A two-dimensional (2D) nanosheet of indium tin chromium fluoride InSnCrF6 (#143) (N = 2 layers) was studied in HSE06 hybrid DFT, where its maximum local spin moment equals 2.877 μ_B.
Within DFT (PBEsol), AlTlAgCuS4 (#82) is found to have a Voigt–Reuss–Hill shear modulus of 22.45 GPa, a modulus of elasticity (Hill average) of 60.87 GPa, a c11 of 89.86 GPa, a c12 of 62.56 GPa, a c13 of 61.03 GPa and a c33 of 84.74 GPa.
A neutral Ge-on-Si antisite (site 5 of 7) in GeSi7C7Sn (Cm) (48-atom cell) was studied in optB88-vdW, where its density of states within about 0.4 eV of the Fermi energy equals 0.076 states/eV per atom.
Nb2Cu3Al (P63/mmc) was studied in HSE12s, where its calculated band gap equals 0.00 eV.